First-principles data

[r²SCAN] MgRh2Zn3Si2 (P3m1), neutral Zn vacancy (next to 4 Rh, 3 Si and 4 Zn), 32-atom cell, from the pure elements: formation enthalpy = 1.4 eV
[PBEsol] (001)-oriented Hf2V2C3 surface (C2/m), 5.0 Å film: E_surf = 2.6 J/m²
[PET-OMat-S+D3(BJ) (machine-learned potential)] ScAl2B3N6 (Cm), Zn_{Al} defect (site 2 of 2), 1 in 6: energy of substitution = 3.3 eV
[LDA] Y2TaNbN4O2 (C2): cell volume per atom = 12 Å3/atom